Calculated properties

Formula, System, Theory, Remark, E_a (from the adsorbed state) [eV], Transition-state energy relative to the separated reactants [eV], Transition-state energy relative to the adsorbed products [eV], Effective barrier with desorption included (largest climb from any state to a later one along the reaction path) [eV]
α-cristobalite SiO2(101) surface with 4.9 single silanol groups/nm², "reaction O-Ge(OEt)3* + Se(SiMe3)2 → O-Ge(OEt)2(Se(SiMe3))* + SiMe3(OEt) (ligand swap with a co-reactant; following O-H* + Ge(OEt)4 → O-Ge(OEt)3* + EtOH; the grafted Ge is bonded to one O of the surface), cell area 1.63 nm²", HSE06-D3(BJ)//r²SCAN+rVV10 with a ωB97M-V cluster correction, not checked against measurements, 1.43, 0.60, 1.74, 1.43